Calculated properties

rubidium chromium hydride Rb3CrH6 (No. 225) by HSE => cell parameter a 8.864 angstrom, ρ_calc 2.999 g/cm³, average distance from each atom to its closest neighbor 2.126 angstrom, smallest interatomic separation 1.748 angstrom
tantalum molybdenum sulfide TaMoS4 (No. 51) by rVV10 => DOS near EF (about ±0.4 eV) 0.506 states/eV per atom, modulus of rigidity (Hill average) 29.92 GPa, Hill-averaged Young's modulus 76.03 GPa, Poisson's ratio (Hill) 0.270
rutile GeO2 (No. 136), ruthenium dopant on a germanium site, 1 out of 8 by DD-RSH-CAM => calculated largest Eg near the Fermi energy 4.705 eV, calculated highest occupied to lowest unoccupied eigenvalue gap 4.705 eV, M_tot per cell 2 μ_B, highest spin moment of any atom 1.411 μ_B; vs observed: undoped GeO2 (rutile, P42/mnm): band gap 4.68 eV
intermetallic PtNi5Al6 (No. 47), neutral aluminum-site vacancy (next to 6 Al and 8 Ni), 24-atom host supercell by r²SCAN => average outward breathing displacement of the defect's nearest neighbours -0.015 angstrom, displacement d_max of the most displaced host atom 0.062 angstrom
intermetallic ScAuAl (No. 190), neutral aluminum-on-scandium antisite, 36-atom cell, chemical potentials of the pure elements by r²SCAN (remark: doubtful: it includes the strain energy of another functional's geometry) => formation energy E_f 1.48 eV
W2Nb2S7Te (No. 156), antimony dopant on a tungsten site (site 2 of 2), 1 out of 6 by rev-vdW-DF2 => DOS near EF (about ±0.4 eV) 0.496 states/eV per atom
AlGa2BAs4 (No. 8), (010) surface plane, t_film = 9.6 Å by WC => calculated minimum vertical band gap 0.857 eV
Hg2Ag3CuSi2S8 (No. 1) by HSE => mixing enthalpy with respect to Pmn21 Cu2HgSiS4 and Pmn21 Ag2HgSiS4 6.852 meV/atom
Ca2AgSi3 (Fmmm), Pt substituting for Ag, 1 in 4 by r²SCAN => energy of substitution -2.05 eV
rubidium sodium manganese hydride Rb2NaMnH6 (No. 164), (11-20) surface plane, t_film = 5.9 Å by GGA-PBEsol => net magnetization 0.20 μB per atom
intermetallic In8Al (No. 139), (100) surface plane, t_film = 15.2 Å by DFT-LDA (remark: doubtful) => DOS near EF (about ±0.2 eV) 0.504 states/eV per atom
yttrium aluminum oxide YAl3O6 (No. 15), (100) surface plane, t_film = 9.6 Å by HSE12s (remark: doubtful: it includes the strain energy of another functional's geometry) => surface energy 2.07 J m-2